| Crystal | Space group | System | Method | Result |
|---|---|---|---|---|
| BaCo3O6 | C2/m | (10-1)-oriented surface, terminated by 3 O over BaCo3, from the bulk band edges | r2SCAN+U | EA 3.85 eV |
| BaCu3O4 | Cmmm | (001) surface, ending in half a plane of Ba over Cu3O4 | r2SCAN meta-GGA | shift of the outer Ba atoms toward the vacuum, relative to the slab midplane -0.23 angstrom |
| zinc-blende GaAs | F-43m | point defect H_i | HSE06 hybrid DFT | magnetic moment (q = +1) 0 μB; magnetic moment (q = -1) 0 μB |
| Nb3Sb2Te5 | I-43m | point defect V_Sb | r2SCAN with HSE06 band edges | zero-phonon energy for electron capture at a centre of charge +1 0.64 eV; reorganization energy for electron capture by the q = +1 defect 0.09 eV; average phonon energy ⟨ħω⟩ for electron trapping at a defect of charge +1 15 meV; S (Huang–Rhys, lower bound) for e⁻ capture at q = +1 5.7; classical energy barrier to non-radiative electron capture by the defect in charge state +1 0.89 eV; free-to-bound emission peak (radiative electron capture, initial q = +1) 0.56 eV |